First-principles data

With HSE, we obtain for Co incorporated on the Al sublattice in cubic aluminum arsenide (lowest-energy structure taken separately for each charge) (remark: not checked against measurements) an ε(0/−1) − Ev of 0.26 eV, a d(ET − EV)/dp, 0/-1 level of 8 meV/GPa and a linear pressure coefficient of E_CBM − ε(0/-1) of -29 meV/GPa.